hybrid DFT (HSE06) gives K2NiTe2 (potassium nickel telluride) (space group Immm) a calculated minimum direct band gap of 2.24 eV.
hybrid DFT (HSE06) gives ordered K0.5Na0.5AlTe2 (space group P4/mcc) a calculated minimum direct band gap of 2.23 eV.
DFT (r2SCAN) gives Li4FeSb2 (lithium iron antimonide) (space group Cm) a calculated minimum direct band gap of 0.74 eV.
hybrid DFT (HSE06) predicts that BaMgSbH (space group P4/nmm) has a calculated minimum direct band gap of 1.73 eV.
hybrid DFT (HSE06) predicts that CaPb2O3 (calcium lead oxide) (space group Immm) has a calculated minimum direct band gap of 1.47 eV.
hybrid DFT (HSE06) gives Be2Al2S5 (space group C2) a calculated minimum direct band gap of 4.21 eV.
hybrid DFT (HSE06) gives Sr3CoN3 (space group P63/m) a calculated minimum direct band gap of 1.14 eV.
hybrid DFT (HSE06) gives AuScSe2 (space group R-3m) a calculated minimum direct band gap of 2.22 eV.